Simulation summary

Within optPBE-vdW, orthorhombic Na2PtS2 (space group Immm) is found to have a heat of formation of -0.97 eV atom⁻¹.
Within HSEsol+SOC, Cd4Sb2S (space group I4/mmm) is found to have a DOS near E_F (about ±0.2 eV) of 0.271 states/eV per atom.
Within rVV10, rhombohedral ZrTeFI (space group R3m) (same cell size and shape as ZrTeHI) is found to have a B_0 of 62 GPa.
hexagonal Hf2InP (space group P63/mmc) (biaxially strained by +0.75% in the (0001) plane) was studied in DFT (PBEsol), where its volume equals 20.3 Å³/atom.